First-principles data

BeCaSi₂O₆ [C2/c, No. 15]; r²SCAN; nearest-neighbour Si–O distance: 1.60 Å; nearest-neighbour Be–O distance: 1.61 Å; nearest-neighbour Ca–O distance: 2.27 Å
MnK₂Sb₂Se₆ [C2/m, No. 12]; r2SCAN+rVV10; K 3p PDOS per atom integrated over occupied states: 6.0; potassium 3p band centre (filled states only, Fermi level at zero): -14.28 eV; Mn 3d PDOS per atom integrated over occupied states: 5.3; manganese 3d band centre (filled states only, Fermi level at zero): -3.32 eV; Sb 5s PDOS per atom integrated over occupied states: 1.8; antimony 5s band centre (filled states only, Fermi level at zero): -8.65 eV
CaPbIn2O6 [R3]; r²SCAN; in-plane electron effective mass m*ab: 0.25 m_e; electron m* (∥ c): 0.28 m_e
UBrClF [R3m, No. 160]; r2SCAN+rVV10; average volume per atom: 24.8 Å^3/atom
InAgBa₂ [P4/mmm, No. 123]; r²SCAN; ε″ (interband, 3 eV): 5.4; ε″ (interband, 5 eV): 4.2
NpBa₄N₅ [I4, No. 79]; r²SCAN; energy separation between the two highest valence bands: 0.42 eV
Hf₄GeC₃ [P6₃/mmc, No. 194]; r²SCAN; hafnium 5d density of states at the Fermi energy per eV per hafnium atom: 0.33; germanium 4s density of states at the Fermi energy per eV per germanium atom: 0.015; germanium 4p density of states at the Fermi energy per eV per germanium atom: 0.22; carbon 2p density of states at the Fermi energy per eV per carbon atom: 0.077
Cu₂SbSe₃ [C2/m, No. 12]; r2SCAN+rVV10; volume-normalised absorption cross-section of a small spherical particle in water over 400–700 nm: 8.9 μm²/μm³; volume-normalised absorption cross-section of a small spherical particle in water over 700–1350 nm: 7.4 μm²/μm³
La₂CaSi₆ [P6/mmm, No. 191]; r²SCAN; distance between nearest silicon atoms: 2.37 Å; nearest-neighbour Ca–Si distance: 3.23 Å; nearest-neighbour La–Si distance: 3.23 Å
Ga₃Ag₃Mg₁₀ [P6̄2m, No. 189]; r²SCAN; bulk modulus: 52 GPa
HgZnSe2 [Cm]; r2SCAN+rVV10 shifted to the HSE06 gap; calculated E_onset − Eg: 0.09 eV; direct absorption onset at α = 10 μm⁻¹: 2.35 eV; direct contribution to the absorption coefficient at 589 nm: 8.1 per μm; theoretical maximum power conversion efficiency of a 0.5 μm thick solar cell from direct absorption: 27.5 %
TmTbGeCl₂ [P3m1, No. 156]; r2SCAN+rVV10; electron band mass: 0.29 m_e
Pt₃Ta₂S₈ [Pbam, No. 55]; r²SCAN; electron band mass: 0.61 m_e
PtRhSr₆ [P3̄1c, No. 163]; r²SCAN; ε″ (interband, 0.5 eV): 56; ε″ (interband, 0.75 eV): 34; ε″ (interband, 1 eV): 25; ε″ (interband, 1.25 eV): 20; ε″ (interband, 1.5 eV): 13; ε″ (interband, 2 eV): 8.0
C₁₈H₁₇N₃ [P1̄, No. 2]; r2SCAN+rVV10; electron band mass: 5.40 m_e
Ag4Au5Al [P4/mmm]; r²SCAN; intraband plasma frequency: 7.07 eV; rms Fermi velocity ⟨v_F²⟩^(1/2): 11.4 ×10⁵ m/s; ρλ: 11.8 ×10⁻¹⁶ Ω m²; min. plasma freq.: 6.81 eV; maximum plasma energy ħω_p: 7.20 eV; resistivity–mean free path product along the best axis: 10.7 ×10⁻¹⁶ Ω m²